Calculated properties

r2SCAN gives tetragonal ZnCu2K2O4 [I4/mmm] a mass per unit volume of 3.73 g cm⁻³, a formation energy ΔE_cp relative to the most competing phases of 148 meV per atom and a cohesive energy per atom of 3.58 eV atom⁻¹.
In experiments on GaAs (F-43m), the formation enthalpy is -71 kJ/mol (298 K) and the cohesive energy is 3.26 eV per atom. the RPA on formation and cohesion (on PBEsol's orbitals) gives gallium monoarsenide a RPA formation energy of -0.42 eV atom⁻¹ and an atomisation energy per atom within the random phase approximation (RPA) of 3.15 eV atom⁻¹.